First-principles data

According to optB88-vdW//r²SCAN+rVV10, the reaction [C4H10O3P]* + HfI4 → I* + [C4H10O3P]HfI3* at a full inhibitor layer of butylphosphonic acid (bound by BuPO3H2 → PC4H10O3* + ½ H2; 5.7 per nm²), less one molecule per cell, on clean ruthenium (0001) surface (1.57 nm² cell) (remark: not checked against measurements; a chelated product may be lower; the reference layer relaxed to a lower form) has a reaction energy (from the separated reactants to the adsorbed products) of -1.79 eV.
At the harmonic transition-state theory on RPBE//rev-vdW-DF2 level, cleavage of oxygen from surface-bound OSiO, with SiO and O both staying adsorbed, on C54-TiSi₂(111) terminated by silicon (remark: the surface itself rearranges; a lower minimum than the products' lies just after the saddle) shows a log10 of the backward rate constant in s⁻¹ (300 °C, per site at unit coverages) of 9.0.
According to rev-vdW-DF2//r²SCAN+rVV10, the reaction [C6H5N]H* + MoO2Br2 → [C6H5N]MoO2Br* + HBr at a full inhibitor layer of aniline (bound by aniline + OH* → C6H6N* + H2O; 4.5 per nm²), less one molecule per cell, on a-Al₂O₃ with an OH site density of 7.2 sites/nm² (1.11 nm² cell) (remark: not checked against measurements; one patch of a glass that a learned potential made; the slab has a lower form) has a transition-state energy (relative to the separated reactants) of 0.56 eV, an activation barrier (from the adsorbed state) of 1.05 eV, a reaction energy (from the separated reactants to the adsorbed products) of 0.09 eV and a reaction energy (from the separated reactants to the separated products) of 0.16 eV.
At the r2SCAN level, an In atom (bonded to 6 O; to 5 O without the defect; 3.69 Å from the defect) at interstitial H (charge -1; as a hydroxyl; nearest metals Ga at 2.5 Å, In at 2.6 Å, In at 2.8 Å, In at 2.8 Å and In at 3.1 Å) in low-density a-InGaZnO₄ (ρ = 5.24 g/cm³) (remark: such values missed their lab check, which had only other elements; a learned potential made the glass; metals trap two of the electrons, and in HSE06 such forms are almost never as stable as charge +1) shows a quadrupole coupling C_Q of ¹¹⁵In of -198 MHz and a field-gradient asymmetry η of 0.47.
According to DD-r²SCAN, Bi_In in cubic In₂O₃ (on the In site with 6 O neighbours at a mean 2.19 Å, net spin 0 μB at charge +2 and 1 μB at charge +1, in a metastable form at charge +2) (remark: the host also self-traps holes; from an extrapolated curve; such barriers missed their lab check, and real ones can be far lower) has a Marcus capture barrier (hole capture at charge +1) of 0.32 eV.
At the r²SCAN+rVV10 level, the reaction O-H* + SiMe3Cl → O-SiMe3* + HCl (SiMe3Cl = chlorotrimethylsilane) on amorphous SiO2 with 4.1 OH per nm² (1.45 nm² cell) (remark: one patch of a glass that a learned potential made; the slab has a lower form) shows a H-Cl distance at the transition state (a bond that the reaction forms) of 2.11 Å, a Si-O distance at the transition state (a bond that the reaction forms) of 2.06 Å, a H-O distance at the transition state (a bond that the reaction forms) of 1.52 Å, a O-H distance at the transition state (a bond that the reaction breaks, shorter of two) of 0.98 Å, a O-H distance at the transition state (a bond that the reaction breaks, longer of two) of 1.01 Å and a Si-Cl distance at the transition state (a bond that the reaction breaks) of 2.56 Å.
According to HSE06, face-centered cubic Pb (remark: not checked against measurements; the lattice has imaginary phonons at 295 K in one or more functionals) has a product ρλ of resistivity and mean free path (constant mean free path) of 8.14 ×10⁻¹⁶ Ω m².
According to r²SCAN+rVV10//rev-vdW-DF2, the reaction MoH2(Cp)* → MoH(Cp)* + H* on Mo(321) (remark: this method puts whole depositions too far uphill) has a reaction energy (each species adsorbed separately) of -0.17 eV.
According to rev-vdW-DF2, Ni(CO)4 adsorbed on Al/Ni-terminated NiAl(110) precovered with 3.2 CH3 per nm² (0.94 nm² cell) (remark: this method missed its lab check on clean surfaces; it may split as it lands; it binds differently on the clean surface) has a change in adsorption energy from the clean surface (positive if weaker) of -1.30 eV.
According to r2SCAN, the Zr_Hf–Nᵢ pair in monoclinic HfO₂ (charge +2, C1 symmetry, local vibrational mode: the 2nd highest of 2, an asymmetric O-N-O stretch) has a share of the mode's kinetic energy (on the defect's N) of 0.61, a share of the mode's kinetic energy (on an O 1.38 Å from the defect's N) of 0.19 and a share of the mode's kinetic energy (on an O 1.36 Å from the defect's N) of 0.14.
According to r²SCAN+rVV10, the reaction SiH4(g) + Cl* → H* + SiH3Cl(g) (exchange with a surface group; the two bonds swap partners) at a surface Si atom on Cl-terminated Si(001)-(2×1) with one subsurface C atom directly below the reaction site (2.36 nm² cell) has a length of the new H-Si bond in the product of 1.48 Å.
At the RPBE + a Boltzmann size-effect model level, ScNi₂Ga in Fm3̄m (averaged over orientations, single crystal with fully diffuse surfaces) (remark: not checked against measurements; its bulk resistivity comes from a calculation that missed its lab check) shows a square-wire resistivity at 295 K (5 nm wide) of 40.0 μΩ cm, a square-wire resistivity at 295 K (10 nm wide) of 30.1 μΩ cm, a square-wire resistivity at 295 K (20 nm wide) of 25.4 μΩ cm and a square-wire resistivity at 295 K (50 nm wide) of 22.8 μΩ cm.
According to LAK on r²SCAN geometries, an O atom (bonded to 1 In, 2 Ga and 1 Zn; 2.86 Å from the defect) at an O vacancy (charge 0; the missing O was bonded to 2 Ga and 1 Zn; nearest metals Ga at 1.4 Å, Ga at 1.7 Å, Zn at 2.0 Å, Zn at 3.0 Å and In at 3.2 Å) in amorphous multicomponent oxide with In, Ga and Zn cations in a mole ratio of 2:1:2 (remark: such values missed their lab check; a learned potential made the glass) has a quadrupole coupling C_Q of ¹⁷O of 3.60 MHz.
According to transition-state theory on r²SCAN+rVV10, methoxo(methyl)bis(methylcyclopentadienyl)hafnium adsorbed on a full inhibitor layer of 3-hexyne (bound by hexyne → C6H9* + ½ H2; 2.7 per nm²), less one molecule per cell, on clean copper (111) surface (1.48 nm² cell, gas at 10 Pa) (remark: not checked against measurements; with estimated vibrations) has a log10 of the equilibrium fractional coverage by the intact molecule, ignoring reactions (250 °C) of -5.9.
According to scalar-relativistic r²SCAN, a two-atom system of uncharged S and Ru in free space (lowest electronic state found, spin-unrestricted) (remark: spin-contaminated, so the true ground state's may differ) has a net number of unpaired spins (0.3 Å apart) of 2.
At the RPBE at r²SCAN's lattice level, the As_Si–Fᵢ pair in diamond cubic Si in Fd3̄m (charge 0, C3v symmetry, atom: the defect's F, with 1 Si as neighbours) shows a single-atom (Einstein) wavenumber (stiffest axis, with all other atoms held, 64-site cell) of 363 cm-1.
At the r²SCAN-D4/SMD//B3LYP-D4 level, the aqueous cleavage of the B-N bond of B(OH)2-NHB(NH2)2 (a cluster model of boron nitride) by acid hydrolysis with H3O⁺ (3 further explicit waters, etchant at 1 mol/L, associative path) (remark: this method missed its lab check; in ωB97M-V/SMD it lies below a neighboring minimum, so is no barrier from that side) shows a Gibbs energy of the third transition state relative to the separated reactants (B-N breaks, 25 °C) of 8.4 kJ/mol.
According to HSE06, the Hᵢ–Hᵢ pair in rock-salt MgO (charge -1, spin 1/2, about D2h symmetry, nucleus: Mg with 1 H at 2.04 Å and 6 O at 2.04 to 2.19 Å, 2.04 Å from the atom with the most spin, mean of 4 alike) (remark: this charge is never the stable one) has a quadrupole coupling eQVzz/h of ²⁵Mg of -4.35 MHz, a field-gradient asymmetry η of 0.51, a net spin on the atom (in its Voronoi cell) of 0.011 electrons, a net s spin on the atom (in its PAW sphere) of 0.001 electrons, a net p spin on the atom (in its PAW sphere) of 0.003 electrons and a net d spin on the atom (in its PAW sphere) of 0.003 electrons.
According to ωB97X-D3(BJ), the transition state of the gas-phase reaction Hf(N(CH3)2)3Cp + SiH3NHSiH3 → Hf(N(SiH3)2)(N(CH3)2)2Cp + HN(CH3)2 (singlet path; second reactant: a molecular model of an imide bridge; surface modeled: silicon nitride) has a H-N distance (forming bond) of 1.40 Å and a H-N Mayer bond order (forming bond) of 0.33.
According to r²SCAN+rVV10, the etch reaction ZrF4(s) + 2 H2(g) → ZrH2F2(g) + 2 HF(g) of ZrF₄ (bulk) in C2/c has an overall reaction energy per atom removed of 7.22 eV.
According to r2SCAN, an O atom (bonded to 1 In and 2 Ga; 3.85 Å from the defect) at an O vacancy holding one H (charge -1; as H on metal; the missing O was bonded to 1 In and 2 Ga; nearest metals Ga at 1.5 Å, In at 1.6 Å, Ga at 2.3 Å, Ga at 3.3 Å and Zn at 3.6 Å) in amorphous In-Ga-Zn oxide (In:Ga:Zn = 1:4:1) (remark: not checked against measurements; a learned potential made the glass; metals trap two of the electrons, and in HSE06 such forms are almost never as stable as charge +1; without the cell's charged background, about 0.2 eV higher per unit of positive charge; with the core hole its sign may differ) has an initial-state O 1s binding-energy shift (relative to its element's mean in the defect-free film) of 0.24 eV and an initial-state O 1s binding-energy shift (relative to the same atom without the defect) of 0.08 eV.
At the r²SCAN+rVV10 on r²SCAN geometries level, an extra Mo atom in amorphous Zr2Al2O7 (charge +2, Fermi level at mid-gap, mean over cells' lowest sites) (remark: not checked against measurements; a learned potential made the glass) shows a solution energy (against bulk Mo) of 1.28 eV and a solution energy (against a free Mo atom) of -4.71 eV.
According to PBEsol, wurtzite GaN with 4.17% Ca and 2.08% Ta on the cation sublattice (stress-free, one quasi-random Ga45Ca2TaN48 cell, lowest unconstrained path found for polarization reversal in 48 formula units) (remark: not checked against measurements) has a switching barrier of 105.2 meV per formula unit.
According to transition-state theory on rev-vdW-DF2//r²SCAN+rVV10, the reaction MoCl5 → MoCl4* + Cl* at a full inhibitor layer of hexanethiol (bound by HexSH → C6H13S* + ½ H2; 6.1 per nm²) on clean tungsten (110) surface (1.48 nm² cell, gas at 10 Pa) (remark: not checked against measurements; each molecule is taken to wait as the bound ion; from a constrained structure, not a true saddle; the inhibitors move aside, over an unknown barrier; the top may be a constrained point on the way into the layer; with estimated vibrations) has a log10 of the reaction probability per collision (400 °C) of -28.0.